When an anatase TiO₂ supercell of 8 formula units with 1 Bi substituting for Ti and 1 F for O (most stable of the configurations considered, cell and ions relaxed without stress, Cm (No. 8), a ≤ b along the ideal anatase axes) is calculated with r2SCAN+rVV10 (remark: not checked against measurements; functionals give different space groups; includes local shifts around the defects), the mean polar displacement of Ti along a is 0.021 Å, the mean polar displacement of Ti along b is 0.000 Å and the mean polar displacement of Ti along c is 0.067 Å.
When TiO₂:Y (rutile, 2 Y_Ti + 1 V_O in 8 f.u.) (lowest-energy configuration found, zero stress, space group Imm2, ideal rutile axes a ≤ b) is calculated with PBEsol (remark: not checked against measurements; undoped rutile TiO2 comes out much too soft; includes local shifts around the defects), the mean polar displacement of Ti along a is 0.083 Å, the mean polar displacement of Ti along b is 0.083 Å, the mean polar displacement of Ti along c is 0.000 Å and the ionic polarization from formal charges is 10.3 μC/cm².
We ran PBEsol on rutile TiO2 with 1 Sc for Ti and 1 Ta for Ti in 8 formula units (lowest arrangement found, stress-free, space group P1, the ideal rutile cell's axes a ≤ b) (remark: not checked against measurements; functionals give different space groups; undoped rutile TiO2 comes out much too soft; includes local shifts around the defects) and found that its mean polar displacement of Ti along a is 0.005 Å, its mean polar displacement of Ti along b is 0.038 Å and its mean polar displacement of Ti along c is 0.011 Å.
When anatase TiO2 with 1 Be for Ti and 2 Ta for Ti in 8 formula units (lowest arrangement found, stress-free, space group P1, the ideal anatase cell's axes a ≤ b) is calculated with PBEsol (remark: not checked against measurements; includes local shifts around the defects), the mean polar displacement of Ti along a is 0.012 Å, the mean polar displacement of Ti along b is 0.021 Å and the mean polar displacement of Ti along c is 0.015 Å.